{"formula": "Ge4SSe3", "sg": "P-1", "case": "Ta_Ge, an ordered alloy, on the 2i site with 1 S + 2 Se neighbours at a mean 2.53 Å", "xc": "r2SCAN+rVV10", "dNN(Ta–S) at q = +3 [Å]": 2.22, "tantalum displacement from the lattice site in the +3 charge state [Å]": 0.51, "dNN(Ta–S) at q = +2 [Å]": 2.37, "tantalum displacement from the lattice site in the +2 charge state [Å]": 0.48, "dNN(Ta–S) at q = +1 [Å]": 2.47, "tantalum displacement from the lattice site in the +1 charge state [Å]": 0.56}